Computed values

Crystal & Space group & Case & Functional & Result \\
\hline
InNaCs2H6 & Fm-3m & - & DFT-r2SCAN & lowest ω_opt(Γ) (< 0 if imaginary) 74.42 cm-1; orientationally averaged electronic relative permittivity εr,∞ 3.618; direction-averaged n(0) 1.902; linear birefringence (e-ray index minus o-ray index) 0.000 \\
Al3Ni2Ru & P4/mmm & - & DFT-HSE06 & lowest ω_opt(Γ) (< 0 if imaginary) 130.4 cm-1 \\
chalcopyrite MgSiN2 & - & - & DFT-r2SCAN & lowest ω_opt(Γ) (< 0 if imaginary) 301.4 cm-1 \\
Ag3TiF7 & R3m & -1% uniaxial strain along [11-20] & DFT-r2SCAN & lowest ω_opt(Γ) (< 0 if imaginary) 65.64 cm-1; orientationally averaged electronic relative permittivity εr,∞ 3.451; direction-averaged n(0) 1.858 \\
Al5InAs3P3 & P3m1 & - & PET-OMAD-S (machine-learned potential) & lowest ω_opt(Γ) (< 0 if imaginary) 35.38 cm-1; direction-averaged lattice contribution to the thermal conductivity at 300 K 16.93 W/m-K; lattice thermal conductivity perpendicular to the c axis at 300 K 21.14 W/m-K; c-axis phonon thermal conductivity κph at T = 300 K 8.510 W/m-K; average lattice thermal conductivity of the isotopically pure crystal at 300 K 16.94 W/m-K \\
GaInPSb & P3m1 & shear strain of +4.5% between the [0001] and [1-100] directions & MACE-MPA-0 (machine-learned potential) & lowest ω_opt(Γ) (< 0 if imaginary) 50.40 cm-1 \\
CdCu2GeTe4 & I-42m & uniaxial strain ε = +1.6% along [001] & DFT-PBEsol & lowest ω_opt(Γ) (< 0 if imaginary) 42.42 cm-1 \\
δ-Ni2Al3 & - & shear strain of +2.25% between the [0001] and [11-20] directions & DFT-r2SCAN & lowest ω_opt(Γ) (< 0 if imaginary) 206.9 cm-1 \\
TaZrSeTe3 & P3m1 & biaxially strained by +1% in the (0001) plane & rVV10 & lowest ω_opt(Γ) (< 0 if imaginary) 23.84 cm-1 \\
NbTlNa2O4 & I-42m & - & r2SCAN+D3(BJ) & lowest ω_opt(Γ) (< 0 if imaginary) 28.30 cm-1; orientationally averaged electronic relative permittivity εr,∞ 3.679; direction-averaged n(0) 1.918; linear birefringence (e-ray index minus o-ray index) -0.008 \\
NiAlAs & F-43m & on the lattice of NiAlP & DFT (LDA) & lowest ω_opt(Γ) (< 0 if imaginary) 258.6 cm-1 \\
c-Zr3N4 & I-43d & -0.5% biaxial strain in the (110) plane & PET-OMat-S (machine-learned potential) & lowest ω_opt(Γ) (< 0 if imaginary) 120.9 cm-1 \\
PbSbNO2 & Ima2 & - & DFT-PBEsol & lowest ω_opt(Γ) (< 0 if imaginary) -90.96 cm-1 \\
ZnN6 & C2 & - & HISS+SOC & lowest ω_opt(Γ) (< 0 if imaginary) 49.13 cm-1 \\
ordered VW0.5Mo0.5 & Fm-3m & - & DFT-PBEsol & lowest ω_opt(Γ) (< 0 if imaginary) 195.4 cm-1 \\
Na2Rb4AsP & P-6m2 & - & DFT-r2SCAN & lowest ω_opt(Γ) (< 0 if imaginary) 47.26 cm-1 \\